## Mg$_3$PCl$_3$ (#221)
r2SCAN results
remark: without LO-TO splitting
maximum zone-center phonon frequency (no LO-TO splitting): 337 1/cm

## AlMn$_2$V (#225)
PBEsol results
remark: doubtful; without LO-TO splitting
maximum zone-center phonon frequency (no LO-TO splitting): 384 1/cm

## GeBi$_4$Te$_7$ (#164)
GFN1-xTB (tight binding) results
remark: without LO-TO splitting
maximum zone-center phonon frequency (no LO-TO splitting): 194 1/cm

## Si$_7$C (#38), +1.12% [100]/[001] shear strain
r2SCAN results
remark: without LO-TO splitting
maximum zone-center phonon frequency (no LO-TO splitting): 628 1/cm

## GaInV$_{10}$ (#12), under biaxial strain of +1% in the (100) plane
PET-OMAD-S (machine-learned potential) results
remark: without LO-TO splitting
maximum zone-center phonon frequency (no LO-TO splitting): 322 1/cm

## W3B2 (P4/mbm)
HISS results
remark: without LO-TO splitting
maximum zone-center phonon frequency (no LO-TO splitting): 627 1/cm

## Ga$_3$InP$_3$Sb (#156)
PBEsol results
remark: without LO-TO splitting
maximum zone-center phonon frequency (no LO-TO splitting): 361 1/cm

## CuPdCa$_2$P$_2$ (#187)
HISS results
remark: without LO-TO splitting
maximum zone-center phonon frequency (no LO-TO splitting): 356 1/cm